Calculated properties

sapphire (Al2O3), aluminum-site magnesium next to an aluminum vacancy defect, charge -1, spin 1/2, about C1 symmetry, nucleus: Al with 6 O at 1.76 to 2.08 Å, 1.92 Å from the atom with the most spin
functional: r2SCAN on HSE06 geometries
remark: the ground state is unsure
e²qQ/h of ²⁷Al: -4.15 MHz
∫(ρ↑ − ρ↓) dV over the atom's Voronoi cell: -0.006 electrons